First-principles data

GGA-PBEsol gives a lutetium interstitial in LuAl3 (Pm-3m) (remark: not checked against measurements; its lowest form is Lu on Al's site plus Al interstitial) an effective formation energy (stoichiometric crystal at 300 °C) of 3.65 eV and a binding energy (positive if they attract) (Lu on Al's site and Al interstitial) of 0.54 eV.
GGA-PBEsol gives the W adatom on Si/W-terminated W5Si3-type W5Si3(101) (ideal bulk-truncated surface) (remark: not checked against measurements; its lowest form is W on Si's site plus Si adatom; another, rearranged cut of this plane is lower; this ideal face wouldn't be stable in equilibrium) an effective formation energy (against the bulk, stoichiometric crystal at 300 °C) of 0.87 eV.
GGA-PBEsol predicts that the Ru-site vacancy at the Ru/Si-terminated surface of the CsCl-type RuSi(211) slab (ideal bulk-truncated surface) (remark: not checked against measurements; this ideal face wouldn't be stable in equilibrium) has an effective formation energy (against the bulk, stoichiometric crystal at 300 °C) of -0.45 eV.
GGA-PBEsol gives the Si vacancy on Si/Zr-terminated CrB-type ZrSi(001) (ideal cut) (remark: not checked against measurements; may depend on the cell's size; this ideal face wouldn't be stable in equilibrium) an effective formation energy (against the bulk, stoichiometric crystal at 300 °C) of 1.71 eV.
GGA-PBEsol gives a scandium monovacancy in scandium trialuminide (Pm-3m) (remark: the same calculation in r2SCAN missed its lab check on diffusion in compounds) an effective formation energy (stoichiometric crystal at 300 °C) of 1.30 eV.
RPBE predicts that a single silicon adatom on the silicon/zirconium-terminated (211) face of CuAl2-structured Zr2Si (unreconstructed surface, lowest-energy termination) (remark: not checked against measurements; this ideal face wouldn't be stable in equilibrium) has an effective formation energy (against the bulk, stoichiometric crystal at 300 °C) of -0.02 eV.
GGA-PBEsol predicts that Mo on Si's site paired with one Si vacancy in Mo5Si3 (I4/mcm) (remark: the same calculation in r2SCAN missed its lab check on diffusion in compounds) has an effective formation energy (stoichiometric crystal at 300 °C) of 2.95 eV.
r²SCAN gives the Ni vacancy on Ni/Si-terminated fluorite NiSi2(331) (unreconstructed surface, lowest-energy termination) (remark: not checked against measurements; its lowest form is Si vacancy plus Si on Ni's site; which defect holds an off-stoichiometry is unsure; this ideal face wouldn't be stable in equilibrium) an effective formation energy (against the bulk, stoichiometric crystal at 300 °C) of -0.22 eV.
RPBE predicts that an aluminum monovacancy in CaAl4 (I4/mmm) (remark: the same calculation in r2SCAN missed its lab check on diffusion in compounds) has an effective formation energy (stoichiometric crystal at 300 °C) of 0.60 eV.
GGA-PBEsol gives a palladium monovacancy in AlPd (P213) (remark: the same calculation in r2SCAN missed its lab check on diffusion in compounds) an effective formation energy (stoichiometric crystal at 300 °C) of 1.66 eV.
RPBE predicts that titanium-on-aluminum-site plus aluminum monovacancy pair in TiAl2 (Cmmm) (a < b setting) (remark: the same calculation in r2SCAN missed its lab check on diffusion in compounds; uses lower magnetic states in which it wasn't relaxed) has an effective formation energy (stoichiometric crystal at 300 °C) of 2.50 eV.
r²SCAN predicts that platinum-on-aluminum-site plus aluminum monovacancy pair in platinum dialuminide (Fm-3m) (remark: this method missed its lab check on diffusion in compounds; its lowest form is 2 × Al vacancy plus Pt interstitial) has an effective formation energy (stoichiometric crystal at 300 °C) of 3.96 eV.
GGA-PBEsol predicts that an aluminum monovacancy in AlIr (Pm-3m) (remark: the same calculation in r2SCAN missed its lab check on diffusion in compounds; pairs of vacancies form at almost no cost in this crystal) has an effective formation energy (stoichiometric crystal at 300 °C) of 0.12 eV.
RPBE gives the Ca adatom on Ca-terminated C15 Al2Ca(111) (top atoms shifted to the lowest form found in the cut's own cell) (remark: not checked against measurements; this form of the face wouldn't be stable in equilibrium) an effective formation energy (against the bulk, stoichiometric crystal at 300 °C) of 1.09 eV.
RPBE gives the Sc vacancy on Sc/Si-terminated CrB-type ScSi(001) (ideal cut) (remark: not checked against measurements) an effective formation energy (against the bulk, stoichiometric crystal at 300 °C) of 1.00 eV.
RPBE predicts that a molybdenum monovacancy in AlMo3 (Pm-3n) (remark: the same calculation in r2SCAN missed its lab check on diffusion in compounds) has an effective formation energy (stoichiometric crystal at 300 °C) of 2.96 eV.